short-circuited CoSi2(111)/ZrO2(111)/CoSi2(111) capacitor with a ferroelectric Pca2_1 film and Si-terminated electrodes, 6 cation planes thick, fluorite-type CoSi2 strained to fit the film, abrupt single-domain model, polarization counted from cubic fluorite, at the interface that the polarization points away from | r2SCAN+rVV10 (remark: not checked against measurements) | surface density of contacts between the film's Zr and the electrode's Co 6.6 per nm² | smallest interatomic separation between film-side Zr and electrode-side Co 3.12 Å | mean contact distance d(Zr_film–Co_electrode) 3.31 Å
aqueous half-reaction [AsO(OH)3] + 2 H⁺ + 2 e⁻ ⇌ [As(OH)3] + H2O | LC-ωPBE-D3(BJ)/SMD//B3LYP-D4 with no outer waters (remark: the same calculation in ωB97M-V/SMD missed its lab check; the method's mean absolute error on like measurements is 0.44 V) | standard-state reduction potential referenced to SHE 0.57 V
Ru2Al3 (I4/mmm), chemical (antisite) disorder, degree of long-range order η = 0.00, 1 for perfect order, 0 for a random alloy, no lattice vibrations, isotropic average | PBEsol + Kubo-Greenwood (remark: not checked against measurements; run without spin, though such a defect may be magnetic; the lattice partly rebuilt itself on relaxing; a cell changed shape, which a film might not allow) | residual electrical resistivity 212 μΩ cm
SiHN(CH3)2 adsorbed on Si-terminated ZrSi2(021) (axes c < a < b) | RPBE//rev-vdW-DF2 (remark: the same calculation in rev-vdW-DF2 missed its lab check) | formation energy ΔEf with respect to gaseous CH4, NH3, SiH4 and H2 1.67 eV
methylated amorphous SiO2 (a model of SiOCH), with 2.8 Si-CH3 and 1.4 OH per nm², carrying the product of O-H* + Ru(dmbd)(CO)3 → O-Ru(CO)3(dmbd·H)*, reaction Ru(CO)3(dmbd·H)* + H2 → RuH(CO)3(dmbd·H)* + H* (with that H on an atom that held the fragment), supercell area of 1.45 nm² | rev-vdW-DF2//r2SCAN+rVV10 (remark: not checked against measurements; one patch of a glass that a learned potential made; the slab may have a lower form) | energy barrier with respect to the adsorbed state 1.24 eV | transition-state level, with the zero of energy at the separated reactants 1.16 eV | ΔE, separated reactants → adsorbed products 0.48 eV
the reaction Mo(N(CH3)2)2* → Mo(CH3NCH2)(N(CH3)2)* + H* on Si-terminated hexagonal MoSi2(10-11) | optB88-vdW//rev-vdW-DF2 (remark: this method puts whole depositions too far uphill) | ΔE_rxn (species adsorbed separately) 0.02 eV
gas-phase H⁺ formation via e⁻ + CH → C + H⁺ + 2e⁻ | ωB97M-V//ωB97X-D3(BJ) (remark: not checked against measurements) | reaction threshold energy from thermochemistry at 0 K 16.91 eV
hydrogen interstitial (H_i) in a-InGaZnO4 quenched at a rate of 3 K/ps, 3-site average, local environment 1 In + 2 Zn | DFT-HSE06 (remark: a learned potential made the glass; not checked against measurements; in r2SCAN it would probably ionise first at some sites) | minimum single-hop migration barrier of H among metal sites, q = -1 0.72 eV